Calculated properties

Crystal	Case	Method	Remark	Result
amorphous InGaZnO4 generated with a cooling rate of 3 K/ps	O atom (bonded to 1 In, 2 Ga and 1 Zn; 3.28 Å from the defect) at an O vacancy with one H 2.2 Å away (charge -1; as H on metal; the missing O was bonded to 2 Ga and 1 Zn; the metals nearest to the vacant site are Ga at 1.6 Å, Ga at 1.6 Å, Zn at 2.1 Å, Ga at 3.2 Å and Zn at 3.4 Å)	DFT (r2SCAN)	such values missed their lab check; a learned potential made the glass; metals trap two of the electrons, and in HSE06 such forms are almost never as stable as charge +1	nuclear quadrupole coupling constant C_Q of ¹⁷O 3.53 MHz; EFG tensor asymmetry 0.36
amorphous gallium zinc oxide with an atomic Ga:Zn ratio of 5:1	O atom (bonded to 3 Ga; 1.85 Å from the defect) at an O vacancy (charge +2; the missing O was bonded to 3 Ga; nearest metals Ga at 1.8 Å, Ga at 1.9 Å, Ga at 2.6 Å, Ga at 3.2 Å and Ga at 3.3 Å)	DFT (r2SCAN)	such values missed their lab check; a learned potential made the glass; includes a lasting rearrangement of the glass	nuclear quadrupole coupling constant C_Q of ¹⁷O 5.40 MHz; EFG tensor asymmetry 0.39
a-In–Ga–Zn–O with cation ratio In:Ga:Zn = 1:3:6	O atom (bonded to 3 Zn; 2.77 Å from the defect) at an O vacancy holding one H (charge -1; as H on metal; the missing O was bonded to 1 Ga and 3 Zn; nearest metals Zn at 1.5 Å, Ga at 1.7 Å, Zn at 2.0 Å, Zn at 2.3 Å and Ga at 3.5 Å)	LAK on r2SCAN geometries	such values missed their lab check; a learned potential made the glass; metals trap two of the electrons, and in HSE06 such forms are almost never as stable as charge +1	nuclear quadrupole coupling constant C_Q of ¹⁷O 4.24 MHz
amorphous Ga2O3	O atom (bonded to 3 Ga; 3.14 Å from the defect) at interstitial H (charge -1; as a hydroxyl; nearest metals Ga at 2.4 Å, Ga at 2.5 Å, Ga at 2.7 Å, Ga at 2.7 Å and Ga at 2.8 Å)	LAK on r2SCAN geometries	such values missed their lab check; a learned potential made the glass; metals trap two of the electrons	nuclear quadrupole coupling constant C_Q of ¹⁷O 5.40 MHz
amorphous indium zinc oxide with an atomic In:Zn ratio of 2:1	O atom (bonded to 3 In and 1 Zn; 3.78 Å from the defect) at interstitial H (charge -1; as H on metal; nearest metals In at 1.8 Å, In at 1.8 Å, In at 3.2 Å, In at 3.5 Å and In at 3.6 Å)	HSE06 on r2SCAN geometries	such values missed their lab check; a learned potential made the glass; usually not the lowest form at this charge; includes a lasting rearrangement of the glass; the sign means little, as η is near 1	nuclear quadrupole coupling constant C_Q of ¹⁷O 2.24 MHz
amorphous In2O3	O atom (bonded to 3 In at 2.03 to 2.09 Å), defect-free, melt-quenched sample 5	HSE06 on r2SCAN geometries	such values missed their lab check; a learned potential made the glass	nuclear quadrupole coupling constant C_Q of ¹⁷O 4.92 MHz
a-In–Ga–Zn–O with cation ratio In:Ga:Zn = 5:1:6	O atom (bonded to 1 In and 3 Zn; 2.86 Å from the defect) at interstitial H (charge -1; as a hydroxyl; nearest metals Zn at 2.3 Å, Zn at 2.4 Å, Zn at 2.5 Å, In at 2.5 Å and Zn at 2.8 Å)	LAK on r2SCAN geometries	such values missed their lab check; a learned potential made the glass; it may ionize in a larger cell; metals trap two of the electrons, and in HSE06 such forms are almost never as stable as charge +1	nuclear quadrupole coupling constant C_Q of ¹⁷O 2.27 MHz
amorphous In-Ga oxide (In:Ga = 1:2)	O atom (bonded to 1 In and 2 Ga; 2.82 Å from the defect) at an O vacancy holding one H (charge +1; as H on metal; the missing O was bonded to 2 In and 1 Ga; nearest metals Ga at 1.7 Å, In at 2.1 Å, In at 2.3 Å, Ga at 3.4 Å and Ga at 3.5 Å)	HSE06 on r2SCAN geometries	such values missed their lab check; a learned potential made the glass	nuclear quadrupole coupling constant C_Q of ¹⁷O 5.45 MHz